Within r²SCAN+rVV10, HNMe2 adsorbed on GaN(0001), with NH2 on three in four of the top Ga atoms and NH3 on the rest (coverage 0.95 per nm², intact) (remark: not checked against measurements; the slab has an unscreened polarization field) is found to have an adsorption energy E_ads (negative = exothermic) of -0.50 eV.